First-principles data

At the DFT (r2SCAN) level, URhS₃ (Pnma) shows a rhodium electric field gradient (Vzz) of 2.66 ×10²¹ V/m² and an asymmetry parameter of the electric field gradient at Rh of 0.51. According to DFT (r2SCAN), Pd3TlH (Pm-3m) has a palladium electric field gradient (Vzz) of -4.52 ×10²¹ V/m², an asymmetry parameter of the electric field gradient at Pd of 0.00, an absolute value of the nuclear quadrupole coupling constant of palladium of 72.1 MHz, a highest Pd NQR frequency of 21.6 MHz, a thallium electric field gradient (Vzz) of 0.00 ×10²¹ V/m² and a hydrogen electric field gradient (Vzz) of 0.00 ×10²¹ V/m². According to r2SCAN+rVV10, CdAg₂GeTe₃Se (Cm) has a silver electric field gradient (Vzz) of -3.55 ×10²¹ V/m², an asymmetry parameter of the electric field gradient at Ag of 0.52, a cadmium electric field gradient (Vzz) of 5.28 ×10²¹ V/m², an asymmetry parameter of the electric field gradient at Cd of 0.09, a germanium electric field gradient (Vzz) of -0.71 ×10²¹ V/m² and an asymmetry parameter of the electric field gradient at Ge of 0.35. According to r2SCAN+rVV10, NiY₅Sb₂ (Pnma) has a nickel electric field gradient (Vzz) of -3.12 ×10²¹ V/m², an asymmetry parameter of the electric field gradient at Ni of 0.73, an absolute value of the nuclear quadrupole coupling constant of nickel of 12.2 MHz, a highest Ni NQR frequency of 6.63 MHz, an antimony electric field gradient (Vzz) of -5.72 ×10²¹ V/m² and an asymmetry parameter of the electric field gradient at Sb of 0.77. According to DFT (r2SCAN), NaBa2TcN4 (Pmmn) has a sodium electric field gradient (Vzz) of -0.82 ×10²¹ V/m², an asymmetry parameter of the electric field gradient at Na of 0.84, an absolute value of the nuclear quadrupole coupling constant of sodium of 2.06 MHz, a highest Na NQR frequency of 1.14 MHz, a barium electric field gradient (Vzz) of 12.1 ×10²¹ V/m² and an asymmetry parameter of the electric field gradient at Ba of 0.82. According to r2SCAN+rVV10, Tl5SeBr2F (Cmc21) has a selenium electric field gradient (Vzz) of -5.87 ×10²¹ V/m², an asymmetry parameter of the electric field gradient at Se of 0.08, a fluorine electric field gradient (Vzz) of -2.30 ×10²¹ V/m² and an asymmetry parameter of the electric field gradient at F of 0.91. At the DFT (r2SCAN) level, AlZn₅Cu₄ (C2/m) shows an aluminum electric field gradient (Vzz) of 3.76 ×10²¹ V/m², an asymmetry parameter of the electric field gradient at Al of 0.16, an absolute value of the nuclear quadrupole coupling constant of aluminum of 13.3 MHz and a highest Al NQR frequency of 3.98 MHz. According to DFT (r2SCAN), Ta2V3W6 (C2/m) has a tantalum electric field gradient (Vzz) of -2.95 ×10²¹ V/m², an asymmetry parameter of the electric field gradient at Ta of 0.62, an absolute value of the nuclear quadrupole coupling constant of tantalum of 226 MHz and a highest Ta NQR frequency of 46.4 MHz. At the r2SCAN+U level, BaMn(CO3)F2 (P63/m) shows a barium electric field gradient (Vzz) of 1.76 ×10²¹ V/m², an asymmetry parameter of the electric field gradient at Ba of 0.00, an absolute value of the nuclear quadrupole coupling constant of barium of 10.1 MHz, a highest Ba NQR frequency of 5.03 MHz, a manganese electric field gradient (Vzz) of -4.38 ×10²¹ V/m² and an asymmetry parameter of the electric field gradient at Mn of 0.01. At the r2SCAN+rVV10 level, La₄GeTe₃ (Cmmm) shows a germanium electric field gradient (Vzz) of -0.76 ×10²¹ V/m², an asymmetry parameter of the electric field gradient at Ge of 0.77, an absolute value of the nuclear quadrupole coupling constant of germanium of 3.61 MHz and a highest Ge NQR frequency of 0.572 MHz. At the DFT (r2SCAN) level, PdZn2Al6 (Immm) shows a palladium electric field gradient (Vzz) of 0.80 ×10²¹ V/m², an asymmetry parameter of the electric field gradient at Pd of 0.54, an absolute value of the nuclear quadrupole coupling constant of palladium of 12.8 MHz and a highest Pd NQR frequency of 3.65 MHz. According to r2SCAN+U, Cu₂Li₂TeO₆ (C2/m) has a lithium electric field gradient (Vzz) of -0.091 ×10²¹ V/m², an asymmetry parameter of the electric field gradient at Li of 0.29, an absolute value of the nuclear quadrupole coupling constant of lithium of 0.088 MHz, a highest Li NQR frequency of 0.045 MHz, a copper electric field gradient (Vzz) of -14.0 ×10²¹ V/m² and an asymmetry parameter of the electric field gradient at Cu of 0.16.